DFT (PBEsol) gives AgHg2InTe2Se2 (space group Fmm2) an enthalpy of formation of -0.23 eV per atom.